- PbCd₃Se₂S₂ [Cm]: r2SCAN meta-GGA K0 37 GPa
- WTiMo₂S₈ (tungsten titanium molybdenum sulfide) [Pmm2], substitutional Re impurity at the Mo site (site 2 of 2), substitution level 1/4: r2SCAN+D3(BJ) substitution energy E_sub 0.27 eV
- intermetallic MgTi₃Co₄ [R3̄m], neutral Mg antisite on the Co site (next to 6 Co, 3 Mg and 5 Ti), cell size N_atoms = 32: DFT (PBEsol) average outward relaxation of the first-neighbor shell around the defect 0.053 Å, greatest distance moved by any host atom 0.125 Å
- ordered Hf₀.₈Ti₀.₂N(100) surface [I4/m], film thickness 14.1 Å: HSE06 hybrid DFT workfunction 2.19 eV
- Nb5Si3 [Fmmm], Au substituting for Nb (11-fold site), 1 in 20: r2SCAN meta-GGA DOS within ~0.4 eV of EF 0.392 states/eV per atom
- V3Co [Pm-3n], Rh substituting for Co, 1 in 8: HSE06 hybrid DFT DOS within ~0.4 eV of EF 0.551 states/eV per atom
- Ca₄LuB₃O₁₀ [Cm], substitutional Ge impurity at the B site (site 2 of 2), substitution level 1/6: DSH (remark: doubtful) calculated max. energy gap near EF 3.599 eV
- Pb₃ZnSTe₃(010) surface [Amm2], film thickness 11.8 Å: DFT (PBEsol) VBM depth below vacuum 4.81 eV
- Pt₇AlGe₂ (platinum aluminum germanide) [I4/mmm], substitutional Sb impurity at the Ge site, substitution level 1/6: DFT-LDA DOS within ~0.4 eV of EF 0.410 states/eV per atom
- intermetallic NiCuAl₂ [Fm3̄m]: r2SCAN+rVV10 volume 12.2 Å³/atom
- Ga₇P₆As [Cm], neutral P monovacancy (site 6 of 6), cell size N_atoms = 28: r2SCAN meta-GGA calculated max. energy gap near EF 0.531 eV, calculated HOMO-LUMO energy gap ΔEHL 0.000 eV
- intermetallic RuCuAl₆ [P2/m], neutral Cu antisite on the Ru site, 32-atom cell, chemical potentials of the pure elements: N12 formation energy E_f 1.01 eV
- NbMo4Cr [P4/mmm], (110) surface, 8.8 Å film: r2SCAN+rVV10 workfunction 4.70 eV
- FeBi2SnO6 [P21/c], (010) surface, 9.0 Å film: PBEsol+U conduction band minimum below the vacuum level 3.57 eV
- intermetallic Ca₃Mg₂Ga(100) surface [Cmmm], film thickness 8.0 Å: r2SCAN+SOC calculated energy gap 0.00 eV
- YbAu₂Si₂ (ytterbium gold silicide) [I4/mmm]: MACE-MPA-0 (machine-learned potential) volume 19.1 Å³/atom